Computed values

r2SCAN+rVV10 predicts that CuCdSbSe₃ (P2₁3, No. 198) has a calculated Eg^dir of 1.55 eV. r2SCAN+U+rVV10 predicts that Sn3VO5 (P1) has a calculated Eg^dir of 1.33 eV. HSE gives MgAl2TeSe3 (P2/m) a calculated Eg^dir of 2.23 eV. r2SCAN+U gives CuMgCoO₃ (Cm, No. 8) a calculated Eg^dir of 1.39 eV. HSE gives NaGaCr₄S₈ (F-43m, No. 216) a calculated Eg^dir of 2.21 eV. r²SCAN predicts that SrHfSnS₅ (P2₁/m, No. 11) has a calculated Eg^dir of 1.08 eV. r2SCAN+rVV10 gives La₂FeS₄ (Pnma, No. 62) a calculated Eg^dir of 0.34 eV. r2SCAN+U gives Ba4Ni2ScRuO12 (R3m) a calculated Eg^dir of 1.33 eV. r2SCAN+rVV10 gives Mn₂Rh₂S₅ (Cmcm, No. 63) a calculated Eg^dir of 0.53 eV. HSE predicts that Ag5(HF2)2F8 (C2/m) has a calculated Eg^dir of 2.67 eV. r²SCAN gives SrWBS₅ (P2₁/c, No. 14) a calculated Eg^dir of 2.00 eV. r2SCAN+U gives MgMnScO₄ (C2/c, No. 15) a calculated Eg^dir of 1.90 eV.